First-principles data

According to HSE06, the V_Si–Te_Si center in diamond cubic Si (charge +1, spin 1/2, about Cs symmetry, nucleus: Si with 4 Si at 2.35 to 2.36 Å, 5.9 Å from the atom with the most spin) (remark: the isotropic part lacks core polarization) has a ²⁹Si principal hyperfine coupling constant (smallest in magnitude) of -8.28 MHz, an intermediate-magnitude principal value of the ²⁹Si hyperfine tensor of -8.63 MHz and a largest-magnitude principal component of A(²⁹Si) of -14.1 MHz.
At the HSE06 level, the Mn_Si defect in 4H-SiC (4H polytype, charge -1, spin 2, on the quasi-cubic site of Si, about Cs symmetry, nucleus: Si with 4 C at 1.87 to 1.91 Å, 3.1 Å from the atom with the most spin, mean of 3 alike) (remark: the isotropic part lacks core polarization) shows a ²⁹Si principal hyperfine coupling constant (smallest in magnitude) of -8.07 MHz, an intermediate-magnitude principal value of the ²⁹Si hyperfine tensor of -8.37 MHz and a largest-magnitude principal component of A(²⁹Si) of -10.3 MHz.